Simulation summary

| formula | symmetry | case | method | remark | result |
|---|---|---|---|---|---|
| wurtzite AlN | P63mc | vacancy of Al next to a vacancy of N, charge -2, atom: Al with 4 N at 1.78 to 1.92 Å, 3.1 Å from the defect | r2SCAN | the vacancy's electrons may be shared out unevenly | Bader charge of Al (ground state) 2.40 e; change in the Bader charge of Al (from the perfect crystal) 0.00 e |
| alpha-alumina | - | C–H defect pair (C_Al–H_i), charge 0, atom: Al with 6 O at 1.77 to 2.23 Å, 2.7 Å from the defect | r2SCAN | - | Bader charge of Al (ground state) 2.51 e; change in the Bader charge of Al (from the perfect crystal) 0.00 e |
| bare RuAl(110) surface | - | Al atom (bonded to H and N, and to 2 Ru of the surface) of intact adsorbed AlH3(NMe3), θ = 1.00 nm⁻² | r2SCAN on r2SCAN+rVV10 geometries | partly dissociated, with a bond stretched by over 18% | Bader charge of Al (ground state) 2.14 e; Bader charge of Al (with the core hole, counting its charge) 1.38 e; adsorbate's gain of Bader electrons with the core hole (which overstates the charge transfer) 1.50 |